{"compound": "monoclinic Li₂PtO₃", "space_group": "C2/m", "method": "r²SCAN+D3(BJ)-ATM", "mean atomic volume [Å^3/atom]": 9}
{"compound": "PtNiSi", "space_group": "P4/nmm", "method": "r²SCAN+rVV10", "mean atomic volume [Å^3/atom]": 13}